Calculated properties

- Cl_O in low-density a-InGaZnO4 (5.24 g/cm³), O site, originally CN = 4 with r(O–Zn) = 1.99, 2.00 Å and r(O–In) = 2.05, 2.16 Å, EC − EF = 0, w.r.t. ½Cl2 and ½O2: HISS (remark: a learned potential made the glass; not checked against measurements; one site in one model; includes a lasting rearrangement of the glass) energy required to form the defect in charge state +1 1.77 eV
- EtOH adsorbed on θ-TaN(0001), with a full layer of NH in the places of the next N, molecular adsorption, coverage 1.12 nm⁻²: r2SCAN+rVV10 (remark: an idealized termination) deformation energy of the substrate 0.05 eV, adsorbate deformation energy 0.02 eV, interaction energy (E_int) of the distorted fragments, adsorbate and surface -0.55 eV, non-local van der Waals contribution to the adsorption energy -0.25 eV
- aqueous conversion of [Pb(CH2N5)(H2O)4]⁺ (square pyramidal, singlet, ligand bound by 1 ring N) to [Pb(CH2N5)(H2O)5]⁺ (pentagonal pyramidal, singlet, ligand bound by 1 ring N), balanced by liquid water; ligand, in any protonation state: 5-aminotetrazolate: ωB97M-V/SMD//B3LYP-D4 with 12 explicit outer waters and a learned potential's vibrations (remark: not checked against measurements; unsure by about 10 kJ/mol) ΔG° at 25 °C 8.0 kJ mol⁻¹
- α-Al2O3 in R-3c, Rh on Al's site, net spin 2 μB at charge +2 and 1 μB at charge +1: r²SCAN generalized coordinate change ΔQ, charge states +2/+1 0.84 amu^½ Å, peak atomic displacement for the +2/+1 charge-state pair 0.09 angstrom
- NbB2 in P6/mmm, vacancy-mediated migration of cobalt, Nb-site substitutional–vacancy pair, vacancy also on the Nb site: r²SCAN net atomic charge of Co from Bader analysis, lowest-energy state 0.27 e, magnetic moment of Co in the lowest-energy state 0.0 μ_B, relaxation volume in the lowest-energy state -6.0 Å³, closest Co-B contact in the lowest-energy structure 2.04 angstrom
- α-cristobalite SiO2(101) with 2.4 OSiMe3 and 2.4 OH per nm², etch step (*O)Si(CH3)3 + SF4(g) → (*O)SiF(CH3)2 + CH3(SF3)(g) (SF4 replacing CH3), 1.63 nm² cell: ωB97M-V//r2SCAN+rVV10 (remark: r2SCAN+rVV10 missed its lab check on barriers; a lower path may exist) activation barrier relative to the adsorbed state 2.33 eV, relative energy of the transition state, with the separated reactants as zero 2.00 eV, Ea,rev (from the adsorbed products) 4.55 eV, overall activation barrier including product desorption (maximum energy increase from any state to a subsequent one) 2.33 eV
- clean C54 TiSi2(001) surface, surface Ti atom (bonded to 10 Si, and to Ru of the adsorbate; 2.1 Å below the adsorbate-free surface's top heavy atom) beside reacted RuO4 (split into O3Ru (on Si and Ti) and O (on Si and Ti)), coverage = 0.64/nm2: PBEsol ΔSCF on r2SCAN+rVV10 geometries (remark: its lab check passed, but had no case like this; the thin slab distorts; the surface is metastable, as it has a lower form; its calibration, in a metal, may not carry over; other products may be lower) binding energy Eb of the titanium 2p3/2 level with respect to the Fermi energy after calibration to one experimental line 453.69 eV
- GeAsSe in Pnna, nitrogen dopant on a selenium site: r2SCAN+rVV10 unpaired electron number in the q = +1 state 0.0, unpaired electron number in the q = 0 state 1, unpaired electron number in the q = -1 state 0.0, μ_N in the PAW sphere at defect charge state q = 0 0.47 μ_B
- bare Cu(110), tetrakis(dimethylamido)hafnium adsorbed on a full inhibitor layer of butanethiol (bound by BuSH → C4H9S* + ½ H2; 5.6 per nm²), 1.08 nm² cell: transition-state theory on optB88-vdW//r2SCAN+rVV10 (remark: not checked against measurements; with estimated vibrations) log10 k_des (k_des in s⁻¹) for desorption of the intact molecule at 150 °C 11.1, log10 k_des (k_des in s⁻¹) for desorption of the intact molecule at 250 °C 12.6
- gaseous Y(SiH3)3, name: tris(silyl)yttrium: ωB97M-V//ωB97X-D3(BJ) cation relaxation energy (E_rearranged − E_neutral geometry) -2.22 eV, energy change on structural relaxation of the anion after vertical electron attachment -0.16 eV
- wurtzite GaN with Zn on 16.7% of the cation sites and Zr on 16.7% of the cation sites, (0001) film at -2% biaxial strain, one quasi-random Ga32Zn8Zr8N48 cell, single domain: GGA-PBEsol (remark: not checked against measurements) e33 1.17 C/m², e31 -0.66 C/m², e15 -0.40 C/m², effective piezoelectric stress coefficient e31,f of a clamped film -1.13 C/m²
- bcc Mo(110) / about 10 Å of melt-quenched TaN / fcc Cu(111) junction, the lowest in energy of 3 small samples, listed from the bottom up, matched at 11:14 surface cells, strained by up to 1.7%, each crystal's close-packed rows turned from the last one's by 4°: r2SCAN + Landauer transport (remark: this method missed its lab check on sharp joins of pure metals; a learned potential made the glass) areal resistance 4.41 fΩ m², average electron reflection coefficient, incident from the bottom Mo 83.6 %, mean electron reflectivity seen from the upper Cu 83.1 %, Landauer conductance divided by cross-sectional area 0.1888 ×10¹⁵ S/m²
- the gas-phase reaction SiCl2(C2H4) → SiCl2 + C2H4: ωB97M-V//PBE0-D3(BJ) (remark: not checked against measurements) bond dissociation enthalpy (BDE) at 298 K 91.9 kJ mol⁻¹, reaction free energy at 298 K and 1 bar 42 kJ mol⁻¹, reaction free energy at 500 K and 1 bar 8 kJ mol⁻¹, reaction free energy at 700 K and 1 bar -25 kJ mol⁻¹
- a-HfO2 with a surface OH coverage of 6.7 per nm², isopropoxodimethylaluminium adsorbed, 1.19 nm² supercell: ωB97M-V//r2SCAN+rVV10 (remark: not checked against measurements; includes a rearrangement of the surface; one patch of a glass that a learned potential made) E_ads of the molecule (negative = bound) -2.90 eV
- K3Au5Pb in Imma, r²SCAN meta-GGA geometry, axes labelled b, c, a from longest to shortest: HSE06 + Boltzmann transport with a constant mean free path (remark: the same calculation in r2SCAN missed its lab check; a component's sign depends on the scattering that is assumed; so anisotropic that a polycrystal's value can lie far from the mean) low-field ordinary Hall constant at 295 K for a field applied along the a direction (positive if hole-like) -43.7 ×10⁻¹⁰ m³/C, ordinary Hall coefficient for B ∥ b and ωcτ ≪ 1 at 295 K (RH < 0 for electrons) -5.07 ×10⁻¹⁰ m³/C, 295 K low-field ordinary Hall coefficient (B along c, electrons negative, holes positive) -33.5 ×10⁻¹⁰ m³/C, direction-averaged initial slope dρ_H/dB of the ordinary Hall resistivity at 295 K (negative if electron-like) -27.4 ×10⁻¹⁰ m³/C
- gas-phase EI fragmentation IrH2Cl + e⁻ → [IrHCl]⁺ + H + 2e⁻: r2SCAN-D4//ωB97X-D3(BJ) (remark: not checked against measurements) thermochemical onset at 0 K 12.10 eV